[r2SCAN+rVV10] R-3c InBO3(10-14) on R-3c IrF3(10-14): work of separation = 2.96 J/m², shortest distance across = 2.05 Å, interface dipole = -2.21 eV